Computed values

Compound & Functional & Remark & Thermodynamic threshold energy at 0 K [eV] \\
\hline
gas-phase dissociative electron attachment e⁻ + SiMe2Cl2 → SiMe2Cl⁻ + Cl & r²SCAN-D4//ωB97X-D3(BJ) & not checked against measurements & 3.52 \\